Calculations on InTaS2 (P6_3/mmc, #194) with r2SCAN meta-GGA yield a ΔE_f of -1.00 eV atom⁻¹. Calculations on LaHSe (P-6m2, #187) with r2SCAN meta-GGA yield a V/N of 20.0 Å³ per atom.